First-principles data

HSEsol run on Rb₂Li₂AsBr [R3m, no. 160] finished: computed smallest direct gap = 0.934 eV